First-principles data

- amorphous In-Ga mixed oxide with a molar In-to-Ga ratio of 2:1, O atom (bonded to 4 In; 3.60 Å from the defect) at an O vacancy (charge +2; the missing O was bonded to 1 In and 2 Ga; nearest metals Ga at 2.1 Å, Ga at 2.2 Å, In at 2.3 Å, Ga at 3.2 Å and In at 3.5 Å): r2SCAN meta-GGA (remark: not checked against measurements; a learned potential made the glass; without the cell's charged background, about 0.2 eV higher per unit of positive charge; with the core hole its sign may differ) initial-state oxygen 1s core-electron binding energy minus its mean value in the film without defects 0.26 eV, initial-state oxygen 1s core-electron binding energy minus that of the same atom without the defect 0.37 eV
- amorphous In-Ga mixed oxide with a molar In-to-Ga ratio of 1:5, O atom (bonded to 3 Ga; 3.74 Å from the defect) at interstitial H (charge +1; as a hydroxyl; nearest metals Ga at 2.3 Å, Ga at 2.5 Å, Ga at 2.6 Å, Ga at 2.7 Å and Ga at 2.9 Å): r2SCAN meta-GGA (remark: not checked against measurements; a learned potential made the glass; without the cell's charged background, about 0.2 eV higher per unit of positive charge; with the core hole its sign may differ) initial-state oxygen 1s core-electron binding energy minus its mean value in the film without defects 0.23 eV, initial-state oxygen 1s core-electron binding energy minus that of the same atom without the defect 0.26 eV
- amorphous Ga-Zn mixed oxide with a molar Ga-to-Zn ratio of 1:5, O atom (bonded to 3 Zn; 2.68 Å from the defect) at interstitial H (charge -1; as H on metal; nearest metals Zn at 1.7 Å, Ga at 1.8 Å, Zn at 2.2 Å, Zn at 3.0 Å and Zn at 3.1 Å): r2SCAN meta-GGA (remark: not checked against measurements; a learned potential made the glass; usually not the lowest form at this charge; without the cell's charged background, about 0.2 eV higher per unit of positive charge; with the core hole its sign may differ) initial-state oxygen 1s core-electron binding energy minus its mean value in the film without defects -0.59 eV, initial-state oxygen 1s core-electron binding energy minus that of the same atom without the defect -0.19 eV
- amorphous multicomponent oxide with In, Ga and Zn cations in a mole ratio of 3:2:1, O atom (neighbours Ga at 1.81 Å (which has 4 O), Ga at 1.86 Å (5 O), In at 2.35 Å (6 O); 2.6 Å from the defect) at interstitial H (charge -1; as H on metal; nearest metals In at 1.8 Å, In at 1.9 Å, In at 2.7 Å, In at 3.0 Å and Zn at 3.2 Å): r2SCAN meta-GGA (remark: not checked against measurements; a learned potential made the glass; usually not the lowest form at this charge; without the cell's charged background, about 0.2 eV higher per unit of positive charge; with the core hole its sign may differ) initial-state oxygen 1s core-electron binding energy minus its mean value in the film without defects -0.20 eV, initial-state oxygen 1s core-electron binding energy minus that of the same atom without the defect -0.53 eV
- amorphous Ga-Zn mixed oxide with a molar Ga-to-Zn ratio of 2:1, O atom (bonded to 2 Ga; 2.69 Å from the defect) at an O vacancy with one H 2.8 Å away (charge -1; as H on metal; the missing O was bonded to 2 Ga and 1 Zn; the metals nearest to the vacant site are Ga at 1.5 Å, Ga at 1.5 Å, Zn at 2.6 Å, Ga at 3.5 Å and Zn at 3.5 Å): r2SCAN meta-GGA (remark: not checked against measurements; a learned potential made the glass; metals trap two of the electrons; without the cell's charged background, about 0.2 eV higher per unit of positive charge; with the core hole its sign may differ) initial-state oxygen 1s core-electron binding energy minus its mean value in the film without defects -0.88 eV, initial-state oxygen 1s core-electron binding energy minus that of the same atom without the defect -0.11 eV
- amorphous In-Zn mixed oxide with a molar In-to-Zn ratio of 1:1, O atom (bonded to 3 In and 1 Zn; to 2 In and 1 Zn without the defect; 3.24 Å from the defect) at an O vacancy (charge +2; the missing O was bonded to 2 In and 2 Zn; nearest metals In at 2.1 Å, In at 2.2 Å, Zn at 2.4 Å, Zn at 2.7 Å and Zn at 3.3 Å): r2SCAN meta-GGA (remark: not checked against measurements; a learned potential made the glass; without the cell's charged background, about 0.2 eV higher per unit of positive charge; with the core hole its sign may differ) initial-state oxygen 1s core-electron binding energy minus its mean value in the film without defects 0.34 eV, initial-state oxygen 1s core-electron binding energy minus that of the same atom without the defect 0.48 eV
- amorphous In-Ga-Zn oxide (In:Ga:Zn = 2:1:3), O atom (bonded to 2 In, 1 Ga and 1 Zn; 3.13 Å from the defect) at an O vacancy holding one H (charge -1; as H on metal; the missing O was bonded to 1 In, 1 Ga and 1 Zn; nearest metals Zn at 1.7 Å, Ga at 1.7 Å, In at 2.3 Å, In at 2.8 Å and Zn at 3.2 Å): r2SCAN meta-GGA (remark: not checked against measurements; a learned potential made the glass; it may ionize in a larger cell; metals trap two of the electrons, and in HSE06 such forms are almost never as stable as charge +1; without the cell's charged background, about 0.2 eV higher per unit of positive charge; with the core hole its sign may differ) initial-state oxygen 1s core-electron binding energy minus its mean value in the film without defects 0.31 eV, initial-state oxygen 1s core-electron binding energy minus that of the same atom without the defect 0.00 eV
- amorphous multicomponent oxide with In, Ga and Zn cations in a mole ratio of 3:1:1, O atom (bonded to 1 In and 2 Zn; to 2 In and 2 Zn without the defect; 3.85 Å from the defect) at interstitial H (charge -1; as a hydroxyl; nearest metals Ga at 2.4 Å, Zn at 2.5 Å, In at 2.6 Å, In at 2.8 Å and In at 2.9 Å): r2SCAN meta-GGA (remark: not checked against measurements; a learned potential made the glass; it may ionize in a larger cell; metals trap two of the electrons, and in HSE06 such forms are almost never as stable as charge +1; includes a lasting rearrangement of the glass; without the cell's charged background, about 0.2 eV higher per unit of positive charge; with the core hole its sign may differ) initial-state oxygen 1s core-electron binding energy minus its mean value in the film without defects -0.27 eV, initial-state oxygen 1s core-electron binding energy minus that of the same atom without the defect 0.01 eV
- Ga2O3 in the amorphous phase, O atom (bonded to 3 Ga; 3.85 Å from the defect) at an O vacancy holding one H (charge -1; as H on metal; the missing O was bonded to 3 Ga; nearest metals Ga at 1.7 Å, Ga at 1.7 Å, Ga at 2.0 Å, Ga at 3.3 Å and Ga at 3.3 Å): r2SCAN meta-GGA (remark: not checked against measurements; a learned potential made the glass; metals trap two of the electrons; without the cell's charged background, about 0.2 eV higher per unit of positive charge; with the core hole its sign may differ) initial-state oxygen 1s core-electron binding energy minus its mean value in the film without defects 0.32 eV, initial-state oxygen 1s core-electron binding energy minus that of the same atom without the defect -0.01 eV
- amorphous Ga-Zn mixed oxide with a molar Ga-to-Zn ratio of 5:1, O atom (bonded to 2 Ga and 1 Zn; 3.71 Å from the defect) at interstitial H (charge -1; as H on metal; nearest metals Ga at 1.6 Å, Ga at 1.6 Å, Ga at 2.9 Å, Ga at 3.0 Å and Ga at 3.3 Å): r2SCAN meta-GGA (remark: not checked against measurements; a learned potential made the glass; usually not the lowest form at this charge; without the cell's charged background, about 0.2 eV higher per unit of positive charge; with the core hole its sign may differ) initial-state oxygen 1s core-electron binding energy minus its mean value in the film without defects -0.03 eV, initial-state oxygen 1s core-electron binding energy minus that of the same atom without the defect 0.06 eV
- amorphous multicomponent oxide with In, Ga and Zn cations in a mole ratio of 1:3:6, O atom (bonded to 4 Zn; 2.77 Å from the defect) at an O vacancy (charge 0; the missing O was bonded to 1 Ga and 3 Zn; nearest metals Ga at 1.6 Å, Zn at 1.7 Å, Zn at 1.8 Å, Zn at 2.7 Å and Zn at 3.0 Å): r2SCAN meta-GGA (remark: not checked against measurements; a learned potential made the glass; with the core hole its sign may differ) initial-state oxygen 1s core-electron binding energy minus its mean value in the film without defects -0.07 eV, initial-state oxygen 1s core-electron binding energy minus that of the same atom without the defect 0.11 eV
- amorphous Ga-Zn oxide (Ga:Zn = 1:2), O atom (bonded to 2 Ga and 2 Zn; to 1 Ga and 2 Zn without the defect; 2.61 Å from the defect) at interstitial H (charge -1; as H on metal; nearest metals Zn at 1.7 Å, Ga at 1.7 Å, Zn at 2.7 Å, Zn at 3.0 Å and Zn at 3.1 Å): r2SCAN meta-GGA (remark: not checked against measurements; a learned potential made the glass; usually not the lowest form at this charge; without the cell's charged background, about 0.2 eV higher per unit of positive charge; with the core hole its sign may differ) initial-state oxygen 1s core-electron binding energy minus its mean value in the film without defects -0.29 eV, initial-state oxygen 1s core-electron binding energy minus that of the same atom without the defect 0.40 eV
- amorphous In-Ga-Zn oxide (In:Ga:Zn = 2:3:1), O atom (bonded to 1 In, 1 Ga and 1 Zn; 3.51 Å from the defect) at interstitial H (charge -1; as a hydroxyl; nearest metals Zn at 2.3 Å, Ga at 2.5 Å, In at 2.7 Å, In at 3.0 Å and Ga at 3.1 Å): r2SCAN meta-GGA (remark: not checked against measurements; a learned potential made the glass; it may ionize in a larger cell; metals trap two of the electrons, and in HSE06 such forms are almost never as stable as charge +1; includes a lasting rearrangement of the glass; without the cell's charged background, about 0.2 eV higher per unit of positive charge; with the core hole its sign may differ) initial-state oxygen 1s core-electron binding energy minus its mean value in the film without defects -0.56 eV, initial-state oxygen 1s core-electron binding energy minus that of the same atom without the defect -0.02 eV
- amorphous In-Zn oxide (In:Zn = 2:1), O atom (bonded to 3 In; 3.88 Å from the defect) at an O vacancy holding two H (charge +2; as one H on metal and a hydroxyl; the missing O was bonded to 2 In and 2 Zn; nearest metals Zn at 2.2 Å, In at 2.2 Å, Zn at 2.3 Å, In at 2.6 Å and In at 2.9 Å): r2SCAN meta-GGA (remark: not checked against measurements; a learned potential made the glass; includes a lasting rearrangement of the glass; without the cell's charged background, about 0.2 eV higher per unit of positive charge; with the core hole its sign may differ) initial-state oxygen 1s core-electron binding energy minus its mean value in the film without defects 0.04 eV, initial-state oxygen 1s core-electron binding energy minus that of the same atom without the defect 0.17 eV
- amorphous multicomponent oxide with In, Ga and Zn cations in a mole ratio of 5:1:6, O atom (bonded to 1 In and 3 Zn; 3.38 Å from the defect) at an O vacancy (charge +2; the missing O was bonded to 1 In and 2 Zn; nearest metals In at 2.2 Å, Zn at 2.7 Å, Zn at 2.8 Å, Zn at 2.8 Å and Zn at 3.0 Å): r2SCAN meta-GGA (remark: not checked against measurements; a learned potential made the glass; includes a lasting rearrangement of the glass; without the cell's charged background, about 0.2 eV higher per unit of positive charge; with the core hole its sign may differ) initial-state oxygen 1s core-electron binding energy minus its mean value in the film without defects -0.28 eV, initial-state oxygen 1s core-electron binding energy minus that of the same atom without the defect -0.06 eV
- amorphous multicomponent oxide with In, Ga and Zn cations in a mole ratio of 4:1:1, O atom (bonded to 1 In, 1 Ga and 1 Zn; 2.88 Å from the defect) at interstitial H (charge -1; as a hydroxyl; nearest metals In at 2.4 Å, Ga at 2.5 Å, In at 2.5 Å, In at 2.6 Å and Zn at 2.7 Å): r2SCAN meta-GGA (remark: not checked against measurements; a learned potential made the glass; it may ionize in a larger cell; metals trap two of the electrons, and in HSE06 such forms are almost never as stable as charge +1; includes a lasting rearrangement of the glass; without the cell's charged background, about 0.2 eV higher per unit of positive charge; with the core hole its sign may differ) initial-state oxygen 1s core-electron binding energy minus its mean value in the film without defects 0.42 eV, initial-state oxygen 1s core-electron binding energy minus that of the same atom without the defect 0.29 eV
- amorphous Ga-Zn mixed oxide with a molar Ga-to-Zn ratio of 1:1, O atom (bonded to 1 Ga and 2 Zn; 2.50 Å from the defect) at an O vacancy (charge 0; the missing O was bonded to 2 Ga and 1 Zn; nearest metals Ga at 1.2 Å, Ga at 1.6 Å, Zn at 2.1 Å, Zn at 2.8 Å and Ga at 3.2 Å): r2SCAN meta-GGA (remark: not checked against measurements; a learned potential made the glass; with the core hole its sign may differ) initial-state oxygen 1s core-electron binding energy minus its mean value in the film without defects -0.53 eV, initial-state oxygen 1s core-electron binding energy minus that of the same atom without the defect -0.20 eV
- amorphous In-Ga oxide (In:Ga = 1:1), O atom (bonded to 2 In and 1 Ga; 3.85 Å from the defect) at an O vacancy holding one H (charge +1; as H on metal; the missing O was bonded to 3 In and 1 Ga; nearest metals Ga at 1.9 Å, In at 2.3 Å, In at 2.6 Å, In at 2.7 Å and Ga at 3.6 Å): r2SCAN meta-GGA (remark: not checked against measurements; a learned potential made the glass; without the cell's charged background, about 0.2 eV higher per unit of positive charge; with the core hole its sign may differ) initial-state oxygen 1s core-electron binding energy minus its mean value in the film without defects 0.08 eV, initial-state oxygen 1s core-electron binding energy minus that of the same atom without the defect 0.05 eV
- amorphous In-Ga mixed oxide with a molar In-to-Ga ratio of 3:1, O atom (bonded to 2 In and 1 Ga; 3.60 Å from the defect) at an O vacancy (charge 0; the missing O was bonded to 3 In; nearest metals In at 1.6 Å, In at 1.8 Å, In at 2.3 Å, Ga at 3.6 Å and In at 3.8 Å): r2SCAN meta-GGA (remark: not checked against measurements; a learned potential made the glass; with the core hole its sign may differ) initial-state oxygen 1s core-electron binding energy minus its mean value in the film without defects -0.08 eV, initial-state oxygen 1s core-electron binding energy minus that of the same atom without the defect 0.09 eV
- low-density amorphous structure of InGaZnO4 at 5.53 grams per cubic centimetre, O atom (bonded to 1 In and 2 Ga; 2.90 Å from the defect) at an O vacancy with one H 2.7 Å away (charge -1; as H on metal; the missing O was bonded to 2 In and 1 Zn; the metals nearest to the vacant site are Zn at 1.7 Å, In at 1.7 Å, In at 2.3 Å, Zn at 3.2 Å and In at 3.3 Å): r2SCAN meta-GGA (remark: not checked against measurements; a learned potential made the glass; metals trap two of the electrons, and in HSE06 such forms are almost never as stable as charge +1; without the cell's charged background, about 0.2 eV higher per unit of positive charge; with the core hole its sign may differ) initial-state oxygen 1s core-electron binding energy minus its mean value in the film without defects 0.45 eV, initial-state oxygen 1s core-electron binding energy minus that of the same atom without the defect -0.07 eV
- amorphous In-Zn mixed oxide with a molar In-to-Zn ratio of 5:1, O atom (bonded to 4 In; 2.80 Å from the defect) at interstitial H (charge +1; as a hydroxyl; nearest metals Zn at 2.4 Å, In at 2.6 Å, In at 2.7 Å, In at 2.8 Å and Zn at 2.8 Å): r2SCAN meta-GGA (remark: not checked against measurements; a learned potential made the glass; without the cell's charged background, about 0.2 eV higher per unit of positive charge; with the core hole its sign may differ) initial-state oxygen 1s core-electron binding energy minus its mean value in the film without defects 0.05 eV, initial-state oxygen 1s core-electron binding energy minus that of the same atom without the defect 0.02 eV
- amorphous In-Ga-Zn oxide (In:Ga:Zn = 2:1:2), O atom (bonded to 1 In, 2 Ga and 1 Zn; 2.93 Å from the defect) at an O vacancy holding two H (charge +2; as one H on metal and a hydroxyl; the missing O was bonded to 1 In, 1 Ga and 1 Zn; nearest metals Ga at 1.7 Å, In at 2.3 Å, Zn at 2.4 Å, In at 3.3 Å and Zn at 3.4 Å): r2SCAN meta-GGA (remark: not checked against measurements; a learned potential made the glass; without the cell's charged background, about 0.2 eV higher per unit of positive charge; with the core hole its sign may differ) initial-state oxygen 1s core-electron binding energy minus its mean value in the film without defects 0.85 eV, initial-state oxygen 1s core-electron binding energy minus that of the same atom without the defect 0.01 eV
- amorphous In-Zn mixed oxide with a molar In-to-Zn ratio of 1:5, O atom (bonded to 1 In and 3 Zn; 3.75 Å from the defect) at an O vacancy with one H 4.0 Å away (charge -1; as H on metal; the missing O was bonded to 4 Zn; the metals nearest to the vacant site are In at 1.9 Å, Zn at 2.0 Å, Zn at 2.0 Å, Zn at 2.0 Å and In at 3.2 Å): r2SCAN meta-GGA (remark: not checked against measurements; a learned potential made the glass; it may ionize in a larger cell; metals trap two of the electrons, and in HSE06 such forms are almost never as stable as charge +1; without the cell's charged background, about 0.2 eV higher per unit of positive charge; with the core hole its sign may differ) initial-state oxygen 1s core-electron binding energy minus its mean value in the film without defects -0.21 eV, initial-state oxygen 1s core-electron binding energy minus that of the same atom without the defect -0.17 eV
- amorphous In-Zn oxide (In:Zn = 1:2), O atom (bonded to 3 In; 3.70 Å from the defect) at an O vacancy (charge +2; the missing O was bonded to 2 In and 2 Zn; nearest metals Zn at 2.1 Å, Zn at 2.3 Å, In at 2.4 Å, In at 2.4 Å and Zn at 2.8 Å): r2SCAN meta-GGA (remark: not checked against measurements; a learned potential made the glass; includes a lasting rearrangement of the glass; without the cell's charged background, about 0.2 eV higher per unit of positive charge; with the core hole its sign may differ) initial-state oxygen 1s core-electron binding energy minus its mean value in the film without defects -0.40 eV, initial-state oxygen 1s core-electron binding energy minus that of the same atom without the defect 0.08 eV